Calculated properties

DFT-PBEsol predicts that Li4AuBr5 (R3m) (remark: doubtful) has an ε_∞ (isotropic average) of 3.611 and an isotropically averaged refractive index n(λ → ∞) of 1.900. DFT-PBEsol gives Ca4SeSF4 (Cmmm) an ε_∞ (isotropic average) of 4.184 and an isotropically averaged refractive index n(λ → ∞) of 2.046. DFT-PBEsol predicts that RbNaPdC2 (P3m1) (remark: doubtful) has an ε_∞ (isotropic average) of 6.377 and an isotropically averaged refractive index n(λ → ∞) of 2.525. EV93 predicts that Ti2Pt2GePb (R3m) (remark: doubtful) has an ε_∞ (isotropic average) of 21.57 and an isotropically averaged refractive index n(λ → ∞) of 4.644. N12 predicts that BiPTe2I2 (Pm) (remark: doubtful) has an ε_∞ (isotropic average) of 12.99 and an isotropically averaged refractive index n(λ → ∞) of 3.604. DFT-PBEsol predicts that ScAuS2 (P3m1) (remark: doubtful) has an ε_∞ (isotropic average) of 11.89 and an isotropically averaged refractive index n(λ → ∞) of 3.448. DFT-r2SCAN predicts that K2HfCl2I4 (C2/m) has an ε_∞ (isotropic average) of 3.495 and an isotropically averaged refractive index n(λ → ∞) of 1.869. DFT-r2SCAN predicts that ordered NaHgTe0.75Se0.25 (Cm) has an ε_∞ (isotropic average) of 6.626 and an isotropically averaged refractive index n(λ → ∞) of 2.574. DFT-r2SCAN predicts that Sr4PbSe5 (I4/m) has an ε_∞ (isotropic average) of 5.947, an isotropically averaged refractive index n(λ → ∞) of 2.439 and a Δn (n_e − n_o) of 0.207. DFT-PBEsol predicts that K2ZrF6 (P-31m) has an ε_∞ (isotropic average) of 2.041, an isotropically averaged refractive index n(λ → ∞) of 1.429, a Δn (n_e − n_o) of -0.001 and a frequency of the lowest Γ-point optical mode (negative values denote imaginary frequencies) of -26.45 cm⁻¹. When K2ZrF6 (monoclinic, C2/c) is measured, the refractive index is 1.455 (at 589 nm). DFT-PBEsol predicts that K3Na6AsP2 (Immm) (remark: doubtful) has an ε_∞ (isotropic average) of 7.426 and an isotropically averaged refractive index n(λ → ∞) of 2.725. DFT-PBEsol predicts that CaGeS2 (Pm) (remark: doubtful) has an ε_∞ (isotropic average) of 12.44 and an isotropically averaged refractive index n(λ → ∞) of 3.527. DFT-r2SCAN gives Tl4InBr3I2 (C2/m) an ε_∞ (isotropic average) of 4.996 and an isotropically averaged refractive index n(λ → ∞) of 2.235. DFT-PBEsol gives LiTiNO (Pmmn) (remark: doubtful) an ε_∞ (isotropic average) of 8.904 and an isotropically averaged refractive index n(λ → ∞) of 2.984. DFT-r2SCAN gives Sr6As3ICl2 (C2/m) an ε_∞ (isotropic average) of 5.089 and an isotropically averaged refractive index n(λ → ∞) of 2.256. DFT-r2SCAN gives Ba3HfTi2O9 (P-3m1) an ε_∞ (isotropic average) of 5.346, an isotropically averaged refractive index n(λ → ∞) of 2.312 and a Δn (n_e − n_o) of -0.006.